Computed values

VO in C2/m, no. 12 by r2SCAN+DMFT at 600 K with no U on the anions, paramagnetic, at long wavelengths → long-wavelength refractive index from DMFT 2.55
Mn2PtO6 in Pnnm, no. 58, double counting: following, bands: pbesol, kelvin: 600, wavelength: 633 by PBEsol+DMFT at 600 K with no U on the anions, paramagnetic, at long wavelengths → long-wavelength refractive index from DMFT 3.23
triclinic BiNiO3, double counting: following, bands: r2scan, kelvin: 600, wavelength: 633 by r2SCAN+DMFT at 600 K with no U on the anions, paramagnetic, at long wavelengths → long-wavelength refractive index from DMFT 3.44
Ta2V4O9 in P-3c1, no. 165, u: 4.0, double counting: following, bands: r2scan, kelvin: 600, wavelength: 633 by r2SCAN+DMFT at 600 K with U = 4 eV and no U on the anions, paramagnetic, at long wavelengths → long-wavelength refractive index from DMFT 2.45
Ni7O8 in Fm-3m, no. 225, double counting: following, bands: r2scan, kelvin: 600, wavelength: 633 by r2SCAN+DMFT at 600 K with no U on the anions, paramagnetic, at long wavelengths → long-wavelength refractive index from DMFT 2.61
Nb6V3O11 in C2/m, double counting: following, bands: r2scan, kelvin: 600, wavelength: 633 by r2SCAN+DMFT at 600 K with no U on the anions, paramagnetic, at long wavelengths → long-wavelength refractive index from DMFT 3.41
Fe2PtO5 in C2/c, no. 15, double counting: following, bands: pbesol, kelvin: 600, wavelength: 633 by PBEsol+DMFT at 600 K with no U on the anions, paramagnetic, at long wavelengths → long-wavelength refractive index from DMFT 2.63
CuCrS2 in P6_3mc, no. 186 by r2SCAN+DMFT at 600 K with no U on the anions, paramagnetic, at long wavelengths → long-wavelength refractive index from DMFT 3.73